GaAl4P5 (Imm2) / PBEsol / bulk modulus B_0 87 GPa
Sr6N2BiSb (Fm-3m) / PBE / bulk modulus B_0 45 GPa